DFT results

1. K2NaCu2Br6 in C2/m: HSE06 hybrid DFT calculated bandgap energy 0.00 eV
2. SrMg3Pd2 in P6/mmm: r2SCAN meta-GGA closest Mg–Pd contact distance 2.73 angstrom, closest Sr–Pd contact distance 3.22 angstrom
3. NbRhZn in P63/mmc: r2SCAN meta-GGA 4d-projected local density of states at the Fermi level per eV per niobium atom 1.25, 4d-projected local density of states at the Fermi level per eV per rhodium atom 0.62, 3d-projected local density of states at the Fermi level per eV per zinc atom 0.014
4. stannite Cu2FeSnS4: r2SCAN meta-GGA largest spin magnetic moment in an atom-centered sphere 3.23 μB